Simulation summary

gaseous TiCl3 by ωB97X-D3(BJ) -> permanent electric dipole moment (μ) 0.00 D